PBEsol gives a (010)-oriented slab of PbLi2O3 (film thickness ~14 Å) an E_vac − E_CBM of 4.35 eV.
PET-OMAD-S (machine-learned potential) predicts that a neutral Al vacancy (V(Al)) in AlRh4Ca2Si3 (space group P-4m2, tetragonal) (40-atom supercell, elemental reference states) has an E_f of 1.50 eV.
PET-MAD-S 1.6 (machine-learned potential) predicts that Y3ScGeBiTe2 (space group Pm, monoclinic) has a bulk elastic modulus of 55 GPa.
HSE06 gives the (110) facet of RhTiAs (space group F-43m, cubic) (t_film = 10.3 Å) a theoretical minimum vertical band gap of 0.546 eV.
PET-MAD-S 1.6 (machine-learned potential) predicts that the (10-11) facet of Pt3Te2 (space group R32, rhombohedral) (t_film = 14.1 Å) has a specific surface energy of 0.66 J/m².
r²SCAN+rVV10 gives Al substituting for Mg in MgZrN2 (space group Pnma) (1 in 8) a theoretical largest spacing between adjacent energy levels near the Fermi level of 1.590 eV and a theoretical occupied-unoccupied gap of 0.000 eV.
r2SCAN gives Gd2CoAl4Ge2 (space group I4/mmm) a magnetization M of 1.59 Bohr magnetons per atom.
r2SCAN gives ZnCd3STe3 (space group R3m, rhombohedral) a ΔEf of -0.59 eV per atom.
HSE12 gives the (100) facet of NiCoLaP2 (space group I-4m2, tetragonal) (t_film = 5.7 Å) (remark: doubtful) a magnetization M of 0.27 Bohr magnetons per atom.
r2SCAN gives the (010) facet of KHO (space group P21/c, monoclinic) (t_film = 3.9 Å) an extent of the slab's atomic coordinates along the surface normal of 5.543 angstrom and a minimum nearest-neighbour distance of 0.961 angstrom.
r²SCAN+rVV10 gives neutral interstitial La (La(i)) in Ta3LaO9 (space group Pnma, orthorhombic) (52-atom supercell, elemental reference states) (remark: doubtful: it includes the strain energy of another functional's geometry) an E_f of -0.06 eV.
HSE06+D3(BJ) gives a P-on-S substitution (P(S)) (site 5 of 7) in W3TaS7Se (space group Pm, monoclinic) (site fraction 1/28) a DOS within ~0.4 eV of EF of 0.180 states/eV per atom.
v2-sregTM gives the (110) facet of RhCr (space group P4/mmm, tetragonal) (t_film = 7.4 Å) an E_vac − EF of 4.59 eV.
r²SCAN+SOC gives Hf2Zr5MoC4N4 (space group Fmm2) (close pair) (remark: doubtful: it includes the strain energy of another functional's geometry) a defect–defect interaction energy (negative if attractive) of 0.531 eV.
HSE06 gives a B-on-Pt substitution (B(Pt)) in moncheite (PtTe2) (site fraction 1/18) a DOS within ~0.4 eV of EF of 0.259 states/eV per atom.
LDA gives a Co-on-Ag substitution (Co(Ag)) in AgY2NaSe4 (space group P2/m, monoclinic) (site fraction 1/4) a total magnetic moment per cell of 2 μB and a maximum atom-resolved spin moment of 1.897 μB.